Calculated properties

LaYLuF$_{3}$Br$_{6}$ (space group Cm); HSE06+D3(BJ); formation energy: -2.97 eV/atom
CdZn$_{3}$Te$_{2}$Se$_{2}$ (space group Amm2); MACE-MPA-0 (machine-learned potential); formation energy: -0.56 eV/atom
AuAgSe$_{4}$ (space group P2/c); r²SCAN; formation energy: -0.10 eV/atom
CoGeSTe (space group Cm); HSE06; formation energy: 0.01 eV/atom
NbNS (space group Immm); BEEF-vdW; formation energy: -0.62 eV/atom
CdBe$_{2}$S$_{2}$Se (space group Imm2); PBEsol; formation energy: -0.83 eV/atom
AuAlO$_{2}$ (space group Pna2$_{1}$); MACE-MPA-0 (machine-learned potential); formation energy: -1.83 eV/atom
TaW2Mo5 (space group I4/mmm); PET-OMAD-S (machine-learned potential); formation energy: -0.06 eV/atom
BaMgS2O8 (space group R-3); SevenNet-0+D3(BJ) (machine-learned potential); formation energy: -2.24 eV/atom
AgNi$_{4}$Sn (space group F-43m); optB86b-vdW; formation energy: 0.01 eV/atom
AlIn3Se8 (space group Cm); optPBE-vdW (remark: doubtful: it includes the strain energy of another functional's geometry); formation energy: -0.41 eV/atom
FrYO$_{2}$ (space group P6$_{3}$/mmc); HSE06; formation energy: -2.61 eV/atom
YNaSTe (space group R3m); r²SCAN; formation energy: -1.78 eV/atom
Sc$_{3}$RuGa$_{2}$Al$_{3}$ (space group P-62m); SCAN; formation energy: -0.76 eV/atom
BaZnPH (space group P3m1); MACE-MPA-0+D3(BJ) (machine-learned potential); formation energy: -0.74 eV/atom
Mg5SSeTe3 (space group R3m); LAK (remark: doubtful: it includes the strain energy of another functional's geometry); formation energy: -1.15 eV/atom
MgPbF$_{6}$ (space group Fm-3m); MS0; formation energy: -2.49 eV/atom
TaNi2Si3 (space group P-4m2); PBEsol; formation energy: -0.39 eV/atom
Ti$_{2}$Se (space group P6$_{3}$/mmc); r²SCAN; formation energy: -0.82 eV/atom
Cs$_{4}$AuCuAs$_{2}$ (space group C2/m); AM05; formation energy: -0.35 eV/atom
SnTl$_{2}$Se$_{2}$O$_{8}$ (space group R-3m); LDA; formation energy: -1.09 eV/atom
RhIn$_{2}$ (space group Fm-3m); RPA@r2SCAN; formation energy: -0.34 eV/atom
CdMgTe2 (space group Pmm2); r²SCAN; formation energy: -0.81 eV/atom
Pb2CdSnTe4 (space group R3m); PBEsol; formation energy: -0.32 eV/atom
MgPtZnIn (space group F-43m); HSE06; formation energy: -0.44 eV/atom
Ba$_{2}$RuAlO$_{6}$ (space group Fm-3m); HSE06 (remark: not the ground state); formation energy: -2.33 eV/atom
Ba$_{2}$SiSe$_{5}$ (space group Cm); SevenNet-l3i5 (machine-learned potential); formation energy: -1.24 eV/atom
PdAl4Si (space group P4/mmm); PET-OMat-S (machine-learned potential); formation energy: -0.32 eV/atom
SrAg4 (space group I4/mmm); HSE06; formation energy: -0.12 eV/atom
RhNi$_{2}$AgAl$_{4}$ (space group P4/mmm); SCAN; formation energy: -0.69 eV/atom
ScTlGeBr6 (space group P312, No. 149); r²SCAN; formation energy: -1.41 eV/atom
ZrPdNiAl (space group F-43m); r2SCAN+rVV10; formation energy: -0.69 eV/atom